DFT results

When orthorhombic V5W3Sn [Imm2, orthorhombic] is calculated with PET-OMAD-S (machine-learned potential), the polycrystalline transverse sound velocity is 2.330 km s⁻¹ and the Debye temperature derived from elastic moduli is 318.5 K. We ran GGA-PBEsol on Sr4Ca4SiGe3 [I4mm] and found that its polycrystalline transverse sound velocity is 2.408 km s⁻¹ and its Debye temperature derived from elastic moduli is 254.8 K. We ran EAM (force field) on MoAl2Cu3 [C2] (remark: doubtful: it relaxed to a cell whose proportions differ from the given one's by over 8%) and found that its polycrystalline transverse sound velocity is 1.977 km s⁻¹ and its Debye temperature derived from elastic moduli is 271.4 K. We ran PET-MAD-S 1.6 (machine-learned potential) on tetragonal Ba4Ru4AsP3F4 [I4mm, tetragonal] and found that its polycrystalline transverse sound velocity is 2.555 km s⁻¹ and its Debye temperature derived from elastic moduli is 312.3 K.